[r2SCAN meta-GGA] orthorhombic Ni12Ta3Ti [Fmm2, no. 42]: density = 11.33 g/cm³, energy above competing phases = 17 meV/atom, cohesive energy = 5.63 eV/atom, states at Fermi level = 0.67 per eV per atom
[r2SCAN+U] monoclinic MoLi4O5 [C2/c, no. 15], (100) facet: surface energy = 0.68 J/m2
[r2SCAN meta-GGA] NiPtGeSi [Pmn21], slab: large: adsorption energy of H2O less that of NH3 by r2SCAN = 0.46 eV
[HSE06 hybrid DFT] rhombohedral Ba3As2S6 [R3c, no. 161]: calculated band gap = 2.99 eV